Simulation summary

1. KTlGa<sub>2</sub>Te<sub>3</sub> (space group P2/m): r2SCAN+rVV10 crystal density 5.44 g/cm^3, decomposition energy (negative if stable) 19 meV per atom, energy of cohesion 3.01 eV/atom
2. Be<sub>7</sub>SiN<sub>6</sub> (space group R-3m): r2SCAN crystal density 2.86 g/cm^3, decomposition energy (negative if stable) 45 meV per atom, energy of cohesion 5.51 eV/atom
3. HoScPd (space group Pnma): r2SCAN crystal density 7.81 g/cm^3, decomposition energy (negative if stable) -7 meV per atom, D(E<sub>F</sub>) 0.97 per eV per atom
4. Pt<sub>3</sub>Te<sub>8</sub> (space group R-3): r2SCAN+rVV10 crystal density 9.66 g/cm^3, decomposition energy (negative if stable) 84 meV per atom, energy of cohesion 3.76 eV/atom, D(E<sub>F</sub>) 0.51 per eV per atom
5. PtAlGe (space group F-43m): PBEsol crystal density 9.44 g/cm^3, decomposition energy (negative if stable) 35 meV per atom, D(E<sub>F</sub>) 0.34 per eV per atom
6. molybdenum trifluoride (space group C2/m): r2SCAN+rVV10 crystal density 4.92 g/cm^3, energy of cohesion 4.70 eV/atom [measured: MoF3 (R-3c): density 4.64 g/cm³]
7. Bi<sub>5</sub>Sb<sub>3</sub>C<sub>6</sub>H<sub>12</sub>Te<sub>10</sub>Cl<sub>4</sub> (space group P1): rev-vdW-DF2 crystal density 5.34 g/cm^3
8. magnesium ditelluride (space group Pnnm): r2SCAN crystal density 5.07 g/cm^3, decomposition energy (negative if stable) 40 meV per atom, energy of cohesion 2.76 eV/atom
9. Mg<sub>3</sub>Bi<sub>2</sub>Sb<sub>2</sub> (space group R-3m): optB86b-vdW crystal density 5.40 g/cm^3, decomposition energy (negative if stable) 151 meV per atom, D(E<sub>F</sub>) 0.09 per eV per atom
10. RuPtAl2 (space group P21): r2SCAN crystal density 10.27 g/cm^3, decomposition energy (negative if stable) 189 meV per atom, energy of cohesion 5.61 eV/atom, D(E<sub>F</sub>) 0.23 per eV per atom
11. SnS (space group P4/nmm): optB86b-vdW crystal density 5.00 g/cm^3, decomposition energy (negative if stable) 135 meV per atom [measured: SnS (Pnma): density 5.08 g/cm³ (288 to 298 K)]
12. PtHfO<sub>4</sub> (space group Imma): r2SCAN crystal density 10.45 g/cm^3, energy of cohesion 6.07 eV/atom
13. Rb<sub>16</sub>Th<sub>8</sub>Se<sub>25</sub> (space group P1): r2SCAN+rVV10 crystal density 5.15 g/cm^3, decomposition energy (negative if stable) 18 meV per atom, energy of cohesion 4.46 eV/atom
14. RhTaO<sub>4</sub> (space group I4<sub>1</sub>md): r2SCAN crystal density 8.58 g/cm^3, energy of cohesion 6.28 eV/atom
15. tantalum dioxide (space group C2/m): r2SCAN+rVV10 crystal density 8.81 g/cm^3, decomposition energy (negative if stable) 132 meV per atom, energy of cohesion 7.48 eV/atom [measured: TaO2 (tetragonal, P42/mnm): density 10 g/cm³ (298 K)]
16. K<sub>2</sub>NaSbS<sub>4</sub> (space group I-42m): r2SCAN+rVV10 crystal density 2.80 g/cm^3, energy of cohesion 3.30 eV/atom
17. Heusler AgAuZn<sub>2</sub>: r2SCAN crystal density 11.64 g/cm^3, decomposition energy (negative if stable) -4 meV per atom, energy of cohesion 2.45 eV/atom, D(E<sub>F</sub>) 0.23 per eV per atom
18. Cu7S3Cl4 (space group P3m1): r2SCAN crystal density 4.33 g/cm^3, decomposition energy (negative if stable) 9 meV per atom, energy of cohesion 3.43 eV/atom, D(E<sub>F</sub>) 0.65 per eV per atom
19. NaCa2Ga2N2H (space group I4/mmm): r2SCAN crystal density 3.67 g/cm^3, decomposition energy (negative if stable) 49 meV per atom, energy of cohesion 3.52 eV/atom, D(E<sub>F</sub>) 0.11 per eV per atom
20. ThPtSi<sub>3</sub> (space group I4mm): r2SCAN crystal density 9.53 g/cm^3, decomposition energy (negative if stable) 70 meV per atom, energy of cohesion 5.90 eV/atom, D(E<sub>F</sub>) 0.30 per eV per atom
21. sphalerite-type cadmium telluride: r2SCAN+rVV10 crystal density 5.75 g/cm^3, decomposition energy (negative if stable) -287 meV per atom, energy of cohesion 2.43 eV/atom [measured: density 5.86 g/cm³ (cubic), cohesive energy 99 kcal/mol]
22. oxygen difluoride (space group Imm2): rev-vdW-DF2 crystal density 1.89 g/cm^3, decomposition energy (negative if stable) 116 meV per atom
23. LiBa<sub>2</sub>Bi (space group Fm-3m): r2SCAN+rVV10 crystal density 5.29 g/cm^3, decomposition energy (negative if stable) 120 meV per atom, energy of cohesion 2.81 eV/atom, D(E<sub>F</sub>) 0.32 per eV per atom
24. ZnPd<sub>3</sub>O<sub>7</sub> (space group Pnma): r2SCAN crystal density 6.15 g/cm^3, decomposition energy (negative if stable) 57 meV per atom, energy of cohesion 3.71 eV/atom
25. Al<sub>4</sub>Sb<sub>3</sub>Te (space group I-42m): r2SCAN crystal density 4.16 g/cm^3, decomposition energy (negative if stable) 154 meV per atom, energy of cohesion 3.20 eV/atom, D(E<sub>F</sub>) 0.49 per eV per atom
26. ZrTa<sub>4</sub>N<sub>6</sub> (space group P6<sub>3</sub>22): r2SCAN crystal density 11.98 g/cm^3, decomposition energy (negative if stable) -39 meV per atom, energy of cohesion 7.50 eV/atom, D(E<sub>F</sub>) 0.03 per eV per atom
27. lanthanum dioxycarbonate (space group Cmcm): r2SCAN crystal density 5.33 g/cm^3, decomposition energy (negative if stable) 22 meV per atom, energy of cohesion 6.74 eV/atom
28. tetragonal strontium disilicide: r2SCAN crystal density 3.50 g/cm^3, decomposition energy (negative if stable) 11 meV per atom, energy of cohesion 4.12 eV/atom, D(E<sub>F</sub>) 0.28 per eV per atom [measured: density 3.51 g/cm³ (α-ThSi2 type, high-pressure high-temperature synthesised form, X-ray diffraction)]
29. Cs<sub>2</sub>SrVO<sub>4</sub> (space group P2<sub>1</sub>/m): r2SCAN+U crystal density 4.56 g/cm^3, decomposition energy (negative if stable) 50 meV per atom
30. Al<sub>3</sub>BC (space group P6<sub>3</sub>cm): r2SCAN crystal density 2.86 g/cm^3, decomposition energy (negative if stable) -77 meV per atom, energy of cohesion 5.11 eV/atom
31. ZrN (space group P63/mmc): r2SCAN crystal density 7.12 g/cm^3, energy of cohesion 7.05 eV/atom, D(E<sub>F</sub>) 0.198 per eV per atom [measured: ZrN (B1, Fm-3m): density 7.369 g/cm³ (calculated from X-ray lattice constant); ZrN (Fm-3m): cohesive energy 335 kcal/mol]
32. Ga<sub>4</sub>GeSi<sub>2</sub>As<sub>6</sub>Se<sub>3</sub> (space group C2): r2SCAN crystal density 4.87 g/cm^3, decomposition energy (negative if stable) 69 meV per atom, energy of cohesion 3.41 eV/atom